{"formula": "Ge3Zr2", "sg": "C2/c, #15", "xc": "DFT (r2SCAN)", "density [g/cm³]": 7.14, "energy above competing phases [meV/atom]": 53, "cohesive energy [eV/atom]": 5.28, "states at Fermi level [per eV per atom]": 0.21}
{"formula": "HfO4Pb2", "sg": "Pbam, #55", "xc": "r2SCAN+rVV10", "density [g/cm³]": 8.89, "energy above competing phases [meV/atom]": 30, "cohesive energy [eV/atom]": 5.82}
{"formula": "AsCoMn", "sg": "P-62m, #189", "xc": "DFT (r2SCAN)", "density [g/cm³]": 7.95, "energy above competing phases [meV/atom]": 50, "cohesive energy [eV/atom]": 3.89, "states at Fermi level [per eV per atom]": 0.47}
{"formula": "Y2Sn2Te", "sg": "Amm2", "xc": "DFT (r2SCAN)", "density [g/cm³]": 6.03, "energy above competing phases [meV/atom]": 275, "cohesive energy [eV/atom]": 4.19, "states at Fermi level [per eV per atom]": 0.32}
{"formula": "Mo4Te3", "sg": "C2/m", "xc": "r2SCAN+rVV10", "density [g/cm³]": 8.34, "energy above competing phases [meV/atom]": 229, "cohesive energy [eV/atom]": 4.49, "states at Fermi level [per eV per atom]": 0.25}
{"formula": "Er2O36Ru12Sr3", "sg": "P-3m1, #164", "xc": "DFT (r2SCAN)", "density [g/cm³]": 5.68, "energy above competing phases [meV/atom]": 24}
{"formula": "As4CrV3Zr4", "sg": "P2_1/m, #11", "xc": "DFT (r2SCAN)", "density [g/cm³]": 7.18, "energy above competing phases [meV/atom]": 33, "cohesive energy [eV/atom]": 5.24, "states at Fermi level [per eV per atom]": 0.34}
{"formula": "AsNb2Sn2Zr3", "sg": "P4/mmm, #123", "xc": "DFT (r2SCAN)", "density [g/cm³]": 7.56, "energy above competing phases [meV/atom]": 73, "cohesive energy [eV/atom]": 5.57, "states at Fermi level [per eV per atom]": 0.44}